Calculated properties

When the gas-phase dissociative ionization e⁻ + Ga(OEt)2 → Ga(OEt) + OEt⁺ (rearranged) + 2 e⁻ is calculated with B2GP-PLYP-D3(BJ)//ωB97X-D3(BJ) (remark: not checked against measurements), the thermodynamic energy threshold E_thr at 0 K is 7.86 eV.
When a single gas-phase pair of neutral Ru and Bi atoms (lowest electronic state found, classical scattering by the repulsive part of the potential, by centre-of-mass energy) is calculated with scalar-relativistic ωB97M-V (remark: not checked against measurements), the diffusion cross section at 100 eV is 5.79 Å², the diffusion cross section at 300 eV is 3.77 Å², the diffusion cross section at 1000 eV is 2.15 Å² and the diffusion cross section at 3000 eV is 1.21 Å².